DFT results

KIrPtGe2 (space group I-4m2) | DFT-r2SCAN | electron occupation of the 3p subshell per potassium atom 6.0 | occupied K 3p band centre relative to E_F -14.81 eV | electron occupation of the 5d subshell per iridium atom 8.1 | occupied Ir 5d band centre relative to E_F -2.82 eV | electron occupation of the 5d subshell per platinum atom 8.9 | occupied Pt 5d band centre relative to E_F -3.92 eV
MgZnGa (space group Amm2, No. 38) | DFT-r2SCAN | electron occupation of the 3d subshell per zinc atom 10 | occupied Zn 3d band centre relative to E_F -7.69 eV | electron occupation of the 4s subshell per gallium atom 1.6 | occupied Ga 4s band centre relative to E_F -6.57 eV | electron occupation of the 4p subshell per gallium atom 3.5 | occupied Ga 4p band centre relative to E_F -2.83 eV
Co3GeN (space group Cmcm, No. 63) | DFT-r2SCAN | electron occupation of the 3d subshell per cobalt atom 7.8 | occupied Co 3d band centre relative to E_F -2.16 eV | electron occupation of the 4s subshell per germanium atom 1.4 | occupied Ge 4s band centre relative to E_F -10.07 eV | electron occupation of the 4p subshell per germanium atom 3.0 | occupied Ge 4p band centre relative to E_F -4.73 eV
C14H12O4S8 (space group P-1) | r²SCAN+rVV10 | electron occupation of the 2p subshell per carbon atom 2.4 | occupied C 2p band center relative to the valence band maximum -6.83 eV | electron occupation of the 1s subshell per hydrogen atom 0.6 | occupied H 1s band center relative to the valence band maximum -6.90 eV | electron occupation of the 2p subshell per oxygen atom 4.1 | occupied O 2p band center relative to the valence band maximum -5.55 eV
Cu2FeGaO4 (space group P-3m1, No. 164) | r²SCAN+U | electron occupation of the 4p subshell per gallium atom 0.8 | occupied Ga 4p band center relative to the valence band maximum -5.58 eV | electron occupation of the 2p subshell per oxygen atom 5.1 | occupied O 2p band center relative to the valence band maximum -4.74 eV
CaPt3Ge2 (space group C2/m, No. 12) | DFT-r2SCAN | electron occupation of the 5d subshell per platinum atom 9.0 | occupied Pt 5d band centre relative to E_F -3.75 eV | electron occupation of the 4s subshell per germanium atom 1.5 | occupied Ge 4s band centre relative to E_F -9.44 eV | electron occupation of the 4p subshell per germanium atom 3.0 | occupied Ge 4p band centre relative to E_F -4.15 eV
Ti9ZnAl2 (space group P4/mmm) | DFT-r2SCAN | electron occupation of the 3d subshell per titanium atom 3.0 | occupied Ti 3d band centre relative to E_F -1.23 eV | electron occupation of the 3d subshell per zinc atom 9.9 | occupied Zn 3d band centre relative to E_F -7.01 eV | electron occupation of the 3p subshell per aluminum atom 2.7 | occupied Al 3p band centre relative to E_F -2.46 eV
SrEuAg2Te2F2 (space group P4mm) | DFT-r2SCAN | electron occupation of the 5s subshell per tellurium atom 1.8 | occupied Te 5s band center relative to the valence band maximum -12.29 eV | electron occupation of the 5p subshell per tellurium atom 4.9 | occupied Te 5p band center relative to the valence band maximum -3.61 eV | electron occupation of the 2p subshell per fluorine atom 5.7 | occupied F 2p band center relative to the valence band maximum -7.23 eV
BaCu2GaSn (space group P4/nmm, No. 129) | DFT-r2SCAN | electron occupation of the 5p subshell per barium atom 6.0 | occupied Ba 5p band centre relative to E_F -13.53 eV | electron occupation of the 3d subshell per copper atom 9.7 | occupied Cu 3d band centre relative to E_F -3.16 eV | electron occupation of the 4s subshell per gallium atom 1.5 | occupied Ga 4s band centre relative to E_F -6.33 eV
VSe2 (space group P6_3/mmc, No. 194) | r²SCAN+rVV10 | electron occupation of the 3d subshell per vanadium atom 3.8 | occupied V 3d band centre relative to E_F -2.51 eV | electron occupation of the 4p subshell per selenium atom 4.4 | occupied Se 4p band centre relative to E_F -3.33 eV
Sr2Mg16Zn (space group R3m) | DFT-r2SCAN | electron occupation of the 3d subshell per zinc atom 10 | occupied Zn 3d band centre relative to E_F -7.14 eV
BaNiGa3 (space group I4mm, No. 107) | DFT-r2SCAN | electron occupation of the 5p subshell per barium atom 5.9 | occupied Ba 5p band centre relative to E_F -13.07 eV | electron occupation of the 3d subshell per nickel atom 8.9 | occupied Ni 3d band centre relative to E_F -1.53 eV | electron occupation of the 4s subshell per gallium atom 1.3 | occupied Ga 4s band centre relative to E_F -5.85 eV
LaRhP2 (space group R-3m) | DFT-r2SCAN | electron occupation of the 5d subshell per lanthanum atom 2.2 | electron occupation of the 4f subshell per lanthanum atom 0.3 | occupied La 4f band centre relative to E_F -2.15 eV | electron occupation of the 4d subshell per rhodium atom 8.2 | occupied Rh 4d band centre relative to E_F -3.63 eV | electron occupation of the 3p subshell per phosphorus atom 3.5
C9H10N2O4S (space group P21) | r²SCAN+rVV10 | electron occupation of the 2p subshell per nitrogen atom 4.1 | occupied N 2p band center relative to the valence band maximum -5.62 eV | electron occupation of the 3p subshell per sulfur atom 3.8 | occupied S 3p band center relative to the valence band maximum -2.98 eV
TiWTc (space group Cmcm, No. 63) | DFT-r2SCAN | electron occupation of the 3d subshell per titanium atom 2.8 | occupied Ti 3d band centre relative to E_F -1.98 eV | electron occupation of the 5d subshell per tungsten atom 5.0 | occupied W 5d band centre relative to E_F -2.80 eV | electron occupation of the 4d subshell per technetium atom 6.2 | occupied Tc 4d band centre relative to E_F -2.36 eV
Ti3Ni3PdAs4 (space group Pm, No. 6) | DFT-r2SCAN | electron occupation of the 3d subshell per titanium atom 3.0 | occupied Ti 3d band centre relative to E_F -2.31 eV | electron occupation of the 3d subshell per nickel atom 8.9 | occupied Ni 3d band centre relative to E_F -2.27 eV | electron occupation of the 4d subshell per palladium atom 9.1 | occupied Pd 4d band centre relative to E_F -4.30 eV
Ti3C2O (space group C2/m, No. 12) | DFT-r2SCAN | electron occupation of the 3d subshell per titanium atom 2.6 | occupied Ti 3d band centre relative to E_F -3.65 eV | electron occupation of the 2p subshell per carbon atom 3.4 | occupied C 2p band centre relative to E_F -3.75 eV | electron occupation of the 2p subshell per oxygen atom 5.0 | occupied O 2p band centre relative to E_F -6.56 eV
Ca2ScTcO6 (space group P2_1/c, No. 14) | DFT-r2SCAN | electron occupation of the 3d subshell per scandium atom 1.3 | occupied Sc 3d band centre relative to E_F -4.15 eV | electron occupation of the 4d subshell per technetium atom 4.5 | occupied Tc 4d band centre relative to E_F -4.60 eV | electron occupation of the 2p subshell per oxygen atom 5.1 | occupied O 2p band centre relative to E_F -3.67 eV
Ba3LaTc2O9 (space group P63/mmc) | DFT-r2SCAN | electron occupation of the 5p subshell per barium atom 5.9 | occupied Ba 5p band centre relative to E_F -12.46 eV | electron occupation of the 5d subshell per lanthanum atom 1.3 | occupied La 5d band centre relative to E_F -3.86 eV | electron occupation of the 4f subshell per lanthanum atom 0.3 | occupied La 4f band centre relative to E_F -2.95 eV
C10H23NOZn (space group P-1, No. 2) | r²SCAN+rVV10 | electron occupation of the 2p subshell per carbon atom 3.0 | occupied C 2p band center relative to the valence band maximum -5.08 eV | electron occupation of the 2p subshell per oxygen atom 5.0 | occupied O 2p band center relative to the valence band maximum -3.13 eV
Sr2SnS3F2 (space group Pnma) | DFT-r2SCAN | electron occupation of the 2p subshell per fluorine atom 5.8 | occupied F 2p band center relative to the valence band maximum -3.81 eV
Mg2NbPd3Sb3 (space group Cc) | DFT-r2SCAN | electron occupation of the 4d subshell per niobium atom 4.2 | occupied Nb 4d band center relative to the valence band maximum -2.63 eV | electron occupation of the 4d subshell per palladium atom 9.3 | occupied Pd 4d band center relative to the valence band maximum -4.14 eV | electron occupation of the 5s subshell per antimony atom 1.6 | occupied Sb 5s band center relative to the valence band maximum -10.05 eV
NaCr2ThO8 (space group I-4m2, No. 119) | r²SCAN+U | electron occupation of the 2p subshell per oxygen atom 4.7 | occupied O 2p band center relative to the valence band maximum -4.17 eV
CsK2NbO4 (space group I-42m, No. 121) | DFT-r2SCAN | electron occupation of the 5p subshell per cesium atom 5.9 | occupied Cs 5p band center relative to the valence band maximum -6.84 eV | electron occupation of the 3p subshell per potassium atom 6.0 | occupied K 3p band center relative to the valence band maximum -11.47 eV | electron occupation of the 4d subshell per niobium atom 2.8 | occupied Nb 4d band center relative to the valence band maximum -2.07 eV